First-principles data

1. BaMg2As2 (I4/mmm): PBEsol calculated E_g^dir 0.859 eV